First-principles data

LAK on r²SCAN geometries predicts that GaN (space group P63mc) doped with 2.7×10²¹ cm⁻³ Y (6.25% of the Ga sublattice) (periodically doped with neutral impurities, r2SCAN cell parameters from before doping, excluding SOC) (remark: not checked against measurements) has a shift of the valence band edge on doping (aligned at the host's cores) of -0.088 eV, a spectral weight kept by the valence band edge of 93 %, a share of the valence band edge on Y of 1.6 %, a shift of the conduction band edge on doping (aligned at the host's cores) of 0.062 eV, a spectral weight kept by the conduction band edge of 93 % and a share of the conduction band edge on Y of 2.6 %.

r²SCAN on r²SCAN+rVV10 geometries predicts that MoS2 (2H polytype, P63/mmc) containing 7.7×10²⁰ F atoms per cm³ on 2.08% of its S lattice sites (bulk vdW solid, neutral dopant array, undoped-host lattice parameters from r2SCAN+rVV10, site point group m, SOC off) (remark: not checked against measurements; another form is close in energy, and other methods may prefer it) has a shift of the valence band edge on doping (aligned at the host's cores) of -0.012 eV, a spectral weight kept by the valence band edge of 97 %, a share of the valence band edge on F of 0.3 %, a spin splitting of the valence band edge (minority minus majority) of 0.016 eV, a shift of the conduction band edge on doping (aligned at the host's cores) of -0.003 eV and a spectral weight kept by the conduction band edge of 87 %.

LAK on r²SCAN geometries gives AlP (space group F-43m) doped with 7.6×10²⁰ cm⁻³ Si occupying 3.12% of the Al sublattice (periodically doped with neutral impurities, r2SCAN cell parameters from before doping, excluding SOC) (remark: not checked against measurements) a shift of the valence band edge on doping (aligned at the host's cores) of -0.034 eV, a spectral weight kept by the valence band edge of 99 %, a share of the valence band edge on Si of 0.3 %, a shift of the conduction band edge on doping (aligned at the host's cores) of -0.064 eV, a spectral weight kept by the conduction band edge of 97 % and a share of the conduction band edge on Si of 4.5 %.

r2SCAN meta-GGA gives Ge (Fd-3m) with Mg on 0.781% of the Ge sites (3.4×10²⁰ cm⁻³) (periodic array of neutral dopants, at the undoped r2SCAN lattice, no spin-orbit coupling, conduction band edge taken at L) (remark: not checked against measurements) a shift of the valence band edge on doping (aligned at the host's cores) of 0.139 eV, a spectral weight kept by the valence band edge of 82 %, a share of the valence band edge on Mg of 1.1 %, a shift of the conduction band edge on doping (aligned at the host's cores) of 0.039 eV, a spectral weight kept by the conduction band edge of 95 % and a share of the conduction band edge on Mg of 0.1 %.

LAK on r²SCAN geometries gives P-4m2 InAlP2 with 3.4×10²⁰ Be atoms/cm³ occupying 3.12% of the Al positions (neutral dopants arranged periodically in an ordered alloy, fixed undoped r2SCAN cell, without spin-orbit interaction) (remark: not checked against measurements) a shift of the valence band edge on doping (aligned at the host's cores) of 0.052 eV, a spectral weight kept by the valence band edge of 97 %, a share of the valence band edge on Be of 0.4 %, a shift of the conduction band edge on doping (aligned at the host's cores) of 0.034 eV, a spectral weight kept by the conduction band edge of 100 % and a share of the conduction band edge on Be of 0.2 %.

r²SCAN on r²SCAN+rVV10 geometries gives MoS2 (2H polytype, P63/mmc) containing 7.7×10²⁰ Tc atoms per cm³ on 4.17% of its Mo lattice sites (bulk van der Waals crystal, ordered neutral dopants, lattice fixed at undoped-host r2SCAN+rVV10 values, mm2 (C2v) site, without spin-orbit coupling) (remark: not checked against measurements; another form is close in energy, and other methods may prefer it) a shift of the valence band edge on doping (aligned at the host's cores) of -0.030 eV, a spectral weight kept by the valence band edge of 96 %, a share of the valence band edge on Tc of 3.9 % and a spin splitting of the valence band edge (minority minus majority) of 0.046 eV.

LAK on r²SCAN geometries predicts that InP (space group F-43m) doped with 6.1×10²⁰ cm⁻³ Ga occupying 3.12% of the In sublattice (ordered neutral dopants, r2SCAN+rVV10 lattice parameters of the pristine host, spin-orbit coupling neglected) (remark: not checked against measurements) has a shift of the valence band edge on doping (aligned at the host's cores) of -0.005 eV, a spectral weight kept by the valence band edge of 99 %, a share of the valence band edge on Ga of 0.5 %, a shift of the conduction band edge on doping (aligned at the host's cores) of -0.035 eV, a spectral weight kept by the conduction band edge of 98 % and a share of the conduction band edge on Ga of 2.4 %.

r2SCAN meta-GGA gives heavily doped Si (Fd-3m) with V substituting for 0.781% of the host atoms (3.9×10²⁰ cm⁻³) (periodically doped with neutral impurities, r2SCAN cell parameters from before doping, excluding SOC) (remark: not checked against measurements; its carriers are neither clearly free nor bound) a shift of the valence band edge on doping (aligned at the host's cores) of -0.011 eV, a spectral weight kept by the valence band edge of 87 %, a share of the valence band edge on V of 9.2 %, a spin splitting of the valence band edge (minority minus majority) of 0.090 eV, a shift of the conduction band edge on doping (aligned at the host's cores) of 0.037 eV and a spectral weight kept by the conduction band edge of 91 %.

LAK on r²SCAN geometries predicts that AlN (P63mc) with Sn on 6.25% of the Al sites (3.0×10²¹ cm⁻³) (periodic array of neutral dopants, at the undoped r2SCAN lattice, no spin-orbit coupling) (remark: not checked against measurements) has a shift of the valence band edge on doping (aligned at the host's cores) of -0.020 eV, a spectral weight kept by the valence band edge of 88 %, a share of the valence band edge on Sn of 2.1 % and a spin splitting of the valence band edge (minority minus majority) of 0.065 eV.

r2SCAN meta-GGA predicts that InSb (space group F-43m) doped with 9.0×10²⁰ cm⁻³ C occupying 6.25% of the Sb sublattice (ordered neutral dopants, r2SCAN+rVV10 lattice parameters of the pristine host, spin-orbit coupling neglected) (remark: not checked against measurements; the doped cell's gap is inverted) has a shift of the valence band edge on doping (aligned at the host's cores) of 0.016 eV, a spectral weight kept by the valence band edge of 93 %, a share of the valence band edge on C of 2.6 %, a shift of the conduction band edge on doping (aligned at the host's cores) of -0.327 eV, a spectral weight kept by the conduction band edge of 87 % and a share of the conduction band edge on C of 4.1 %.

LAK on r²SCAN+rVV10 geometries gives 2H-MoS2 (P63/mmc) with Re on 2% of the Mo sites (3.7×10²⁰ cm⁻³) (bulk layered crystal, periodic array of neutral dopants, at the undoped r2SCAN+rVV10 lattice, no spin-orbit coupling) (remark: not checked against measurements; its carriers are neither clearly free nor bound) a shift of the valence band edge on doping (aligned at the host's cores) of -0.018 eV, a spectral weight kept by the valence band edge of 99 %, a share of the valence band edge on Re of 1.0 % and a spin splitting of the valence band edge (minority minus majority) of 0.021 eV.

TASK on r²SCAN+rVV10 geometries predicts that HfS2 (P-3m1) with 4.17% Ta substitution for Hf (6.2×10²⁰ cm⁻³) (3D bulk layered phase, charge-neutral ordered dopants, undoped r2SCAN+rVV10 cell, -3m dopant site, no spin-orbit) (remark: not checked against measurements; another form is close in energy, and other methods may prefer it) has a shift of the valence band edge on doping (aligned at the host's cores) of -0.004 eV, a spectral weight kept by the valence band edge of 100 %, a share of the valence band edge on Ta of 0.1 %, a spin splitting of the valence band edge (minority minus majority) of 0.001 eV, a shift of the conduction band edge on doping (aligned at the host's cores) of -0.053 eV and a spectral weight kept by the conduction band edge of 64 %.

HSE06 on r²SCAN geometries predicts that AlAs (space group F-43m) doped with 6.8×10²⁰ cm⁻³ C occupying 3.12% of the As sublattice (periodically doped with neutral impurities, r2SCAN cell parameters from before doping, excluding SOC) (remark: not checked against measurements) has a shift of the valence band edge on doping (aligned at the host's cores) of 0.086 eV, a spectral weight kept by the valence band edge of 98 %, a share of the valence band edge on C of 1.5 %, a shift of the conduction band edge on doping (aligned at the host's cores) of 0.033 eV, a spectral weight kept by the conduction band edge of 97 % and a share of the conduction band edge on C of 1.3 %.

TASK on r²SCAN geometries gives ZnSe (F-43m) with Li on 1.56% of the Zn sites (3.4×10²⁰ cm⁻³) (periodic array of neutral dopants, at the undoped r2SCAN lattice, no spin-orbit coupling) (remark: not checked against measurements) a shift of the valence band edge on doping (aligned at the host's cores) of 0.031 eV, a spectral weight kept by the valence band edge of 97 %, a share of the valence band edge on Li of 0.2 %, a shift of the conduction band edge on doping (aligned at the host's cores) of 0.043 eV, a spectral weight kept by the conduction band edge of 98 % and a share of the conduction band edge on Li of 0.1 %.

TASK on r²SCAN geometries predicts that diamond (Fd-3m) with Sn_C defects at a concentration of 5.5×10²¹ cm⁻³ (site fraction 3.12%) (periodically doped with neutral impurities, r2SCAN cell parameters from before doping, excluding SOC) (remark: not checked against measurements) has a shift of the valence band edge on doping (aligned at the host's cores) of 0.795 eV, a spectral weight kept by the valence band edge of 64 %, a share of the valence band edge on Sn of 16 %, a shift of the conduction band edge on doping (aligned at the host's cores) of 0.035 eV, a spectral weight kept by the conduction band edge of 81 % and a share of the conduction band edge on Sn of 6.8 %.

r²SCAN on r²SCAN+rVV10 geometries predicts that γ-InSe (R3m) with Zn on 3.12% of the In sites (5.3×10²⁰ cm⁻³) (bulk layered crystal, periodic array of neutral dopants, site beside 3 Se and 1 In (in its layer's lower half, along z), at the undoped r2SCAN+rVV10 lattice, site symmetry 3m, no spin-orbit coupling) (remark: not checked against measurements; another form is close in energy, and other methods may prefer it) has a shift of the valence band edge on doping (aligned at the host's cores) of 0.096 eV, a spectral weight kept by the valence band edge of 94 %, a share of the valence band edge on Zn of 2.0 %, a shift of the conduction band edge on doping (aligned at the host's cores) of 0.051 eV, a spectral weight kept by the conduction band edge of 99 % and a share of the conduction band edge on Zn of 0.7 %.